Computed values

CaRuO3, (001) film, about 8 Å thick, with S for the outermost O by PBEsol+DMFT -> largest lasting moment of a d shell in the paramagnet 0.752 μB, largest instantaneous moment of a d shell 1.642 μB, mass enhancement of the quasiparticles 1.666
cubic Mn2CoSn (F-43m, cubic) by PBEsol+DMFT -> largest lasting moment of a d shell in the paramagnet 3.101 μB, largest instantaneous moment of a d shell 3.350 μB
tetragonal MgRu2Sn2 (P4/mbm, tetragonal) by PBEsol+DMFT -> largest lasting moment of a d shell in the paramagnet 0.062 μB, largest instantaneous moment of a d shell 1.400 μB, mass enhancement of the quasiparticles 1.149
TaTcIrAl (F-43m) by PBEsol+DMFT -> largest lasting moment of a d shell in the paramagnet 0.055 μB, largest instantaneous moment of a d shell 1.559 μB, mass enhancement of the quasiparticles 1.032